First-principles data

Ga4TeSeS2 [R3m] by rVV10 -> compression modulus 32 GPa